Simulation summary

When CsKZnSn (Ama2) is calculated with HSE03+SOC, the mean electron mass is 0.64 m_e. We ran DFT-r2SCAN on a V_{Sc}[0] center (14-fold site) in Sc6PtSn2 (P31m, no. 157) (27-atom supercell) and found that its mean outward shift of the defect site's first shell of neighbours is -0.225 Å and its largest shift of a host atom is 0.438 Å. We ran DFT-HSE06 on the (010) surface of Ca2O2Cl3 (C2/m) (4.0 Å film) and found that its density of states within about 0.2 eV of the Fermi level is 0.755 states/eV per atom. We ran DFT-r2SCAN on the (11-20) surface plane of TiSiC2 (P3m1, no. 156) (9.7 Å thick film) and found that its electron affinity is 3.2 eV. When Sc3Zn4Si2 (P-62m, no. 189) is calculated with DFT-HSE06, the volume is 17 Å³/atom. We ran DFT-PBEsol on the (100) surface plane of Pt2Pd2Ni5 (C2/m, no. 12) (10.4 Å thick film) and found that its mean distance to the nearest neighbour is 2.454 Å, its distance between the film's outermost nuclei is 9.361 Å and its shortest distance between two atoms is 2.345 Å. We ran evGW@r²SCAN on a Ga_{Li}[0] center (site 2 of 2) in ordered LiIn0.5Ga0.5Te2 (I-4, no. 82) (40-atom supercell) and found that its calculated gap between filled and empty levels is 1.694 eV. We ran optB88-vdW on a V_{Si}[0] center (site 1 of 6) in SnSi3C (R3m, no. 160) (40-atom supercell, referenced to the pure elements) (remark: doubtful: it includes the strain energy of another functional's geometry) and found that its defect formation energy is 1.8 eV. We ran PET-OMAD-S+D3(BJ) (machine-learned potential) on InGaBP3 (Cm, no. 8) and found that its shear modulus (Hill average) is 50.92 GPa, its Young's modulus (Hill average) is 130.1 GPa, its Poisson's ratio (Hill average) is 0.278, its Vickers hardness (empirical estimate) is 7.689 GPa, its longitudinal speed of sound in a polycrystal is 6.067 km/s and its transverse speed of sound in a polycrystal is 3.365 km/s. When a 2D slab of PdNb2S2Se4 (C2/m, no. 12) (thickness of 2 layers) is calculated with r²SCAN-L, the work function is 5.3 eV. When a V_{Bi}[0] center in BiGaSnTe (R3m, no. 160) (28-atom supercell, referenced to the pure elements) is calculated with vdW-DF-cx (remark: doubtful: it includes the strain energy of another functional's geometry), the defect formation energy is 0.3 eV. We ran vdW-DF2 on the (100) surface plane of Zr3Al2 (P4_2/mnm, no. 136) (15.2 Å thick film) and found that its density of states within about 0.2 eV of the Fermi level is 1.190 states/eV per atom.